First-principles data

## nucleophilic cleavage of the Si–Si bond by HO2⁻(aq) (O–O intact) in the silicon model cluster Si(OH)3-SiH3, 3 further explicit waters, etchant at 1 mol/L, associative path
ωB97M-V/SMD//B3LYP-D4 results
remark: this method missed its lab check
reactant-complex free energy at 25 °C, referenced to the free reactants: -16.6 kJ/mol
ΔG‡(TS1) vs. separated reactants (Si–O formation, 25 °C): 15.7 kJ/mol
Gibbs free energy of the first intermediate (adduct) relative to the separated reactants at 25 °C: -1.0 kJ/mol
ΔG‡ of TS2 (Si–Si scission, 25 °C) measured from the separated reactants: 25.2 kJ/mol
free energy of intermediate 2, with the bond cleaved and a new group on the centre, relative to the isolated reactants at 25 °C: -6.6 kJ/mol
Gibbs free energy of TS3 (H transfer) relative to the separated reactants at 25 °C: -1.6 kJ/mol

## surface reaction Ti(CH3)2Cl2_ads + H_ads → Ti(CH3)Cl2_ads + CH4_ads on Al-terminated Al3Ti(110)
r2SCAN+rVV10//rev-vdW-DF2 results
remark: this method puts whole depositions too far uphill; may include the slab's own magnetism
energy change of the surface reaction, each species adsorbed on its own: -0.26 eV

## zinc-blende ZnS(110), with one H2S for each top Zn, a third of them split into SH and H, band of the S-H stretch of SH2 bonded to Zn (mixed with the S-H stretch of SH bonded to Zn; the highest in wavenumber of 6 such; one mode per cell), 1.2 nm² cell
r2SCAN+rVV10 results
remark: not checked against measurements
out-of-plane IR intensity per cell: 0.0 km/mol

## Al2SiO5 glass, reaction Si-O + HF → Si-F + H-O of one molecule with one Si-O bond, at one 1.58 Å bond picked for a low transition state, with the attacked Si bonded to 4 O, and the leaving O to 1 Si and 1 Al at an angle of 142° to the bond
PBE0-D3(BJ) on r2SCAN+rVV10 geometries results
remark: a learned potential made the glass
computed E_g (Γ point, unreacted cell without the molecule): 6.47 eV
computed Γ–Γ gap of the periodic cell at the reactant-complex geometry: 6.51 eV

## amorphous SiO2 with 1.4 free OH per nm², etch step (*O)2SiF2 + HF(g) + HF(g) → (*O)SiF3 + *OH + HF(g) (HF breaking the Si-O back bond, with a second HF as the proton's relay; once the site has reacted with 1 HF), at the Si that starts bonded to F at 1.58, F at 1.58, O at 1.59 and O at 1.60 Å, whose 1.60 Å bond breaks, 1.45 nm² cell
HSE06-D3(BJ)//r2SCAN+rVV10 results
remark: one patch of a glass that a learned potential made; one site of one small amorphous model; the surface is metastable, as it has a lower form
lowest unoccupied energy level of the slab relative to vacuum after the reaction step and removal of any gaseous product: -1.99 eV

## the reaction Ti(C2H5)(CH3)Cl2* → Ti(C2H4)(CH3)Cl2* + H* on Al-terminated γ-TiAl(110)
RPBE//rev-vdW-DF2 results
remark: further bonds break past the saddle
activation barrier relative to the adsorbed reactant: 0.95 eV

## cleavage of the TaF4–OH bond in gas-phase TaF4(OH)
r2SCAN-D4//ωB97X-D3(BJ) results
remark: not checked against measurements
BDE at 0 K: 5.00 eV

## 4-atom Sn cluster on the bare AlN(10-10) surface, unreacted with the surface
PBEsol results
remark: the same calculation in r2SCAN+rVV10 missed its lab check
energy of the heaped or upright form less the flat-lying form: 0.90 eV

## gaseous NbCl5(PH3)⁻, doublet, anion of: pentachloro(phosphine)niobium
ωB97X-D3(BJ) results
highest Hirshfeld atomic spin density on any Cl atom: 0.07
Hirshfeld spin on the phosphine ligand: 0.03

## clean (110) facet of Mo, reaction Mo(PhEt)2 → C16H19Mo* + H* (by C-H scission; Mo(PhEt)2 = bis(ethylbenzene)molybdenum), 1.12 nm² cell
optB88-vdW//r2SCAN+rVV10 results
remark: r2SCAN+rVV10 missed its lab check on barriers; a lower path may exist; a structure isn't fully relaxed; crowded by its periodic images
E_TS − E(separated reactants): -2.86 eV

## m-ZrO2 (space group P21/c) with substitutional Sc at 3.12% of cation sites and F at 1.56% of anion sites, stress-free, one quasi-random Zr31ScO63F cell
HSE06 results
remark: not checked against measurements
shortest lattice parameter of the pseudocubic cell: 5.152 angstrom
intermediate-length cell edge in the pseudocubic setting: 5.193 angstrom
largest pseudocubic lattice parameter: 5.324 angstrom

## Sn-substituted rutile TiO2 (1 Sn_Ti per 8-f.u. cell), (110) film clamped to the lattice of RuO2, space group Cm
PBEsol results
remark: not checked against measurements
energy cost of straining the stress-free cell: 64.5 meV per formula unit
average in-plane stress (tensile positive): 1.7 GPa
in-plane epitaxial strain applied through basal lattice constant a (positive for tension): -3.39 %
in-plane strain imposed via lattice parameter c (positive = tensile): 4.03 %

## CrB-type ZrPd, r2SCAN structure, axes a < c < b
PBEsol results
remark: the lattice has imaginary phonons at 295 K in one or more functionals
Sharvin conductance per unit area through the (001) plane: 0.384 ×10¹⁵ S/m²
Sharvin conductance per unit area through the (100) plane: 0.467 ×10¹⁵ S/m²
Sharvin conductance per unit area through the (010) plane: 0.447 ×10¹⁵ S/m²
Sharvin conductance per unit area through the (110) plane: 0.468 ×10¹⁵ S/m²
Sharvin conductance per unit area through the (101) plane: 0.475 ×10¹⁵ S/m²
Sharvin conductance per unit area through the (011) plane: 0.394 ×10¹⁵ S/m²

## bare RuAl(110), surface Al atom (bonded to 6 Ru and 3 Al, and to C and Mo of the adsorbate; 0.1 Å below the adsorbate-free surface's top heavy atom) beside reacted Mo(CO)6 (split into C5MoO5 (on Al and Ru) and CO (on Al and Ru)), coverage 1.00 per nm²
RPBE ΔSCF on r2SCAN+rVV10 geometries results
remark: its lab check passed, but had no case like this; other products may be lower
Al 2p3/2 core-level shift with respect to the substrate line: 0.67 eV

## a-In–Ga–Zn–O with cation ratio In:Ga:Zn = 1:4:1, O atom (bonded to 2 In, 1 Ga and 1 Zn; 3.58 Å from the defect) at an O vacancy holding one H (charge +1; as H on metal; the missing O was bonded to 1 In and 2 Ga; nearest metals Ga at 1.7 Å, Ga at 1.9 Å, In at 2.2 Å, Ga at 3.4 Å and In at 3.4 Å)
r2SCAN results
remark: such values missed their lab check; a learned potential made the glass
C_Q (e²qQ/h) of ¹⁷O: -3.61 MHz
η_Q: 0.70

## Lu1 Ni2 Si2 [#139]
r2SCAN results
remark: not checked against measurements
Sharvin conductance per unit area through the (001) plane: 0.881 ×10¹⁵ S/m²
Sharvin conductance per unit area through the (100) plane: 0.702 ×10¹⁵ S/m²
Sharvin conductance per unit area through the (110) plane: 0.667 ×10¹⁵ S/m²
Sharvin conductance per unit area through the (101) plane: 0.746 ×10¹⁵ S/m²
Sharvin conductance per unit area through the (111) plane: 0.696 ×10¹⁵ S/m²
orientation-averaged ballistic conductance per unit area: 0.773 ×10¹⁵ S/m²